Computed values

DD-PBE0 on HSE06 geometries gives magnesium substituting for aluminum complexed with nitrogen substituting for oxygen in sapphire (Al<sub>2</sub>O<sub>3</sub>) (charge +3, spin 1/2, about C1 symmetry, nucleus: O with 3 Al at 1.83 to 1.90 Å and 1 Mg at 1.89 Å, 2.68 Å from the atom with the most spin) an isotropic ¹⁷O hyperfine constant A<sub>iso</sub> of -2.36 MHz, an electron–nuclear dipolar coupling constant T for ¹⁷O (A∥ = A<sub>iso</sub> + 2T) of -1.87 MHz, a ¹⁷O quadrupole coupling constant of -2.30 MHz and a ∫(ρ↑ − ρ↓) dV over the atom's Voronoi cell of 0.008 electrons.